DFT results

According to r2SCAN+rVV10 with HSE06 band edges, P-3m1 ZrSe2(0001) on Fm-3m PbPo(100) has a conduction-band offset (ZrSe$_{2}$ minus PbPo) of -0.34 eV.

At the r2SCAN+rVV10 level, I-42d CuInS2(110) on F-43m AlP(110) (remark: this method missed its lab check) shows a conduction-band offset (CuInS$_{2}$ minus AlP) of -0.83 eV.

According to r2SCAN+rVV10 with dielectric-dependent hybrid r2SCAN band edges, a film of F-43m InP(110) on F-43m AlSb(110) (remark: this method missed its lab check) has a conduction-band offset (InP minus AlSb) of -0.84 eV.

According to r2SCAN+rVV10 with dielectric-dependent hybrid r2SCAN band edges, F-43m BeSe(110) on I-42d CuAlS2(110) (remark: this method missed its lab check) has a conduction-band offset (BeSe minus CuAlS$_{2}$) of 0.13 eV.

According to r2SCAN+rVV10 with HSE06 band edges, a film of F-43m BeTe(110) on Fd-3m Si(110) (remark: this method missed its lab check) has a conduction-band offset (BeTe minus Si) of 0.94 eV.

According to r2SCAN+rVV10 with HSE06 band edges, a film of R-3m TlBiTe$_{2}$(10-14) on I4/mmm SnF$_{4}$(001) has a conduction-band offset (TlBiTe$_{2}$ minus SnF$_{4}$) of 0.16 eV.

According to r2SCAN+rVV10, Fd-3m Ge(110) on I-42d CuGaSe2(110) (remark: this method missed its lab check) has a conduction-band offset (Ge minus CuGaSe$_{2}$) of 0.31 eV.

At the r2SCAN+rVV10 level, a film of F-43m AlP(100) on F-43m ZnS(100), lattice match 2 (remark: this method missed its lab check) shows a conduction-band offset (AlP minus ZnS) of -0.70 eV.